Computed values

r2SCAN with HSE06 band edges predicts that Ga<sub>Cd</sub> in hawleyite (cadmium sulfide) (under the most favourable growth conditions for the dopant, Δμ_Ga = 0 eV and Δμ_Cd = -0.06 eV relative to the elemental phases) (remark: not checked against measurements) has a defect formation energy at the valence band maximum (q = +1) of -1.58 eV and a formation energy with the Fermi level at midgap of -0.52 eV. r2SCAN+rVV10//rev-vdW-DF2 gives scission of surface-bound SiCl<sub>3</sub>CH<sub>3</sub> into surface-bound CH<sub>3</sub> and SiCl<sub>3</sub> on Mo(110) (remark: the same calculation in rev-vdW-DF2 missed its lab check; the path may rise further; only an estimate, as no saddle converged; further bonds break past the saddle) an E<sub>TS</sub> − E<sub>IS</sub>, with the adsorbed reactant as initial state of 0.12 eV and an E<sub>TS</sub> − E(gas-phase reactant) of -0.68 eV. DFT (LDA) gives monoclinic (P21/c) HfO2 with Si on 6.25% of the cation sites (clamped to the polar phase's (001) plane at -1% biaxial strain, in its own lowest orientation, one quasi-random Hf30Si2O64 cell) (remark: not checked against measurements; the monoclinic phase is strongly distorted) a shortest pseudocubic lattice parameter of 4.899 Å, an intermediate pseudocubic lattice constant of 5.155 Å and a longest pseudocubic lattice parameter of 5.312 Å. r2SCAN+rVV10 predicts that a free-standing (011) film of 8 cation layers cut from polar orthorhombic (Pca21) Hf0.5Zr0.5O2 (polar axis c, Hf and Zr in alternate planes, with 1 × (OH⁻ added on the positive face and H⁺ added on the negative face) per 37 Å² cell) (remark: not checked against measurements) has a CN_eff (cation layer 7 from the polarization's positive face) of 6.8 and a CN_eff (cation layer 8 from the polarization's positive face) of 5.3. r2SCAN ΔSCF predicts that O on As's site next to a vacancy of Ga in zinc-blende GaAs [F-43m] (charge -2, atom: Ga with 1 O at 2.00 Å and 3 As at 2.47 to 2.51 Å, 2.0 Å from the defect) (remark: such values missed their lab check, which had only other elements; one k-point can split like atoms by about 0.3 eV) has a ΔE<sub>B</sub>(Ga 2p) relative to the perfect crystal of 0.04 eV, a Ga 2p BE shift due to initial-state effects, relative to the perfect lattice of -0.16 eV and a ΔE<sub>B</sub>(Ga 2p) due to final-state effects (vs. the pristine host) of 0.20 eV. r2SCAN with semicore states predicts that an O atom (bonded to 3 In and 1 Zn at 1.97 to 2.32 Å) in a-InGaZnO<sub>4</sub> model prepared by cooling at 270 K/ps (quenched, defect-free, sample ID 4) (remark: such values missed their lab check; a learned potential made the glass) has a ¹⁷O quadrupole coupling constant (C_Q) of 2.23 MHz. HISS + transition-state theory with a kT/h prefactor gives regular Si-Si bond near the Si<sub>4</sub>O<sub>5</sub>N<sub>2</sub>/Si(001) interface (1.0 Å into the Si from interface 1, total charge 0, reaction: Si-Si + NH3 → Si-NH2 + H-Si) (remark: one path at one site in one model; not checked against measurements) a base-10 logarithm of the zero-point-corrected forward rate in s⁻¹ at 125 °C of -17.4, a base-10 logarithm of the zero-point-corrected forward rate in s⁻¹ at 400 °C of -4.8, a log10(k<sub>rev</sub>/s⁻¹) with zero-point energy correction at 125 °C of -10.0 and a log10(k<sub>rev</sub>/s⁻¹) with zero-point energy correction at 400 °C of -0.4. r2SCAN+rVV10 with HSE06 band edges gives Si<sub>Se</sub> in α-arsenic triselenide (4e site, 2-fold As coordination, ⟨d⟩ = 2.43 Å) (remark: a charge may not be stable) a (1+/2+) charge transition level above the VBM of 0.72 eV, a (1+/2+) charge transition level below the CBM of 1.28 eV, a (0/1+) charge transition level above the VBM of 0.78 eV, a (0/1+) charge transition level below the CBM of 1.22 eV, a (1−/0) charge transition level above the VBM of 1.11 eV and a (1−/0) charge transition level below the CBM of 0.89 eV. HSE06 on r2SCAN geometries gives an O atom (bonded to 4 Zn; 3.11 Å from the defect) at an O vacancy (charge 0; the missing O was bonded to 1 Ga and 2 Zn; nearest metals Ga at 1.6 Å, Zn at 1.6 Å, Zn at 1.7 Å, Zn at 3.2 Å and Ga at 3.3 Å) in amorphous Ga-Zn oxide (Ga:Zn = 1:5) (remark: such values missed their lab check; a learned potential made the glass) a ¹⁷O quadrupole coupling constant (C_Q) of 1.70 MHz. RPBE on r2SCAN geometries predicts that solute Hf atoms in cubic copper (Cu) [Fm-3m, #225] (remark: the same calculation in r2SCAN missed its lab check on differences between solutes) has an activation energy for vacancy-mediated diffusion at equilibrium, referenced to the most stable site of 1.39 eV. optB88-vdW//rev-vdW-DF2 gives a layer of Br adatoms on the Si-terminated C49-TiSi<sub>2</sub>(021) surface (a < c < b setting) (supercell area of 1.36 nm²) (remark: not checked against measurements; at best metastable in rev-vdW-DF2; may be far too high, as forms that rebuild the surface were set aside) an E<sub>form</sub> per adsorbate (mean, 11.1 nm⁻², Br<sub>2</sub>(g) reference) of -1.32 eV. ωB97M(2)//PBE0-D3(BJ) gives the gas-phase reaction Co(Me-amd)2 → Co(Me-amd) + Me-amd (Me-amd: N,N'-dimethylacetamidinato) (remark: not checked against measurements; a ground state's spin is unsure) a bond strength as the dissociation enthalpy at T = 298 K of 389.3 kJ/mol.